Calculated properties

When Tm2S3 (space group Pnma, No. 62) is calculated with r2SCAN+rVV10, the density is 7.09 g/cm³ and the energy above competing phases is -32 meV/atom. When Tm2S3 (Pnma) is measured, the density is 6.83 g/cm³ (III, Sb2S3 type, single crystal, directly measured density). When Sc2OsPb (space group P4/mmm, No. 123) is calculated with r2SCAN, for the best-conducting or the mean polarisation (remark: above a zero of ε1 at 1.51 eV that is too damped to count), the energy of the lowest plasmon for the best-conducting or the mean polarisation is 12.89 eV. We ran r2SCAN+U on Fe4Ti2O9 (space group P1, No. 1) and found that its shear modulus is 71 GPa and its Young's modulus is 190 GPa. When ZnAlON (space group Pca2_1, No. 29) is calculated with HSE06+D3, the theoretical band gap is 3.77 eV. We ran r2SCAN+rVV10 on layered LiNbO2 and found that its density is 5.80 g/cm³, its energy above competing phases is -124 meV/atom and its cohesive energy is 6.16 eV/atom. We ran r2SCAN meta-GGA on Hf3GeN2 (space group P6_3/mmc, No. 194) and found that its energy of formation is -1.41 eV per atom. When Ti3Ni4Al2 (space group P-3m1, No. 164) is calculated with G₀W₀@r2SCAN, the lifetime of electrons at 2 eV by G0W0 is 4.0 fs, the inelastic mean free path of electrons at 2 eV by G0W0 is 0.7 nm, the inelastic mean free path of electrons at 5 eV by G0W0 is 0.67 nm, the lifetime of holes at 2 eV by G0W0 is 4.3 fs and the inelastic mean free path of holes at 2 eV by G0W0 is 0.5 nm. When AgMg2InSe4 (space group Pmn2_1, No. 31) (temperature: 300) is calculated with r2SCAN meta-GGA, the lattice thermal conductivity in its best direction at 300 K by the Boltzmann equation in r2SCAN is 2.15 W/(m K), the mean lattice thermal conductivity with one isotope of each element at 300 K by the Boltzmann equation in r2SCAN is 1.97 W/(m K), the share of the heat-carrying phonons' scattering that is by four-phonon collisions at 300 K by the Boltzmann equation in r2SCAN is 23.7 %, the free path beyond which half of the heat is carried at 300 K by the Boltzmann equation in r2SCAN is 82.6 nm, the lattice thermal conductivity along a at 300 K by the Boltzmann equation in r2SCAN is 2.00 W/(m K) and the lattice thermal conductivity along b at 300 K by the Boltzmann equation in r2SCAN is 1.69 W/(m K).